* tetragonal Ti4AuCu intermetallic in P4/mmm: WC density of electronic states g(E) within roughly 0.2 eV on either side of the Fermi level 0.611 states/eV per atom
* In2Al2PSb3 in P3m1: LDA density of electronic states g(E) within roughly 0.2 eV on either side of the Fermi level 0.065 states/eV per atom